Simulation summary

r²SCAN ΔSCF on r²SCAN+rVV10 geometries gives a surface Ga atom (bonded to 4 O; level with the adsorbate-free surface's top heavy atom; one of 2 alike) beside intact adsorbed HCOOH on bare (010)-oriented β-Ga2O3 surface (coverage 0.73 per nm²) (remark: its lab check passed, but had no case like this; the surface is metastable, as it has a lower form; its calibration, in a metal, may not carry over; at best metastable, as a reacted form is lower; a bond of the surface opens) a Ga 2p3/2 core ionization energy (relative to the vacuum level of the surface with no adsorbate, calibrated using one experimental peak) of 1123.18 eV.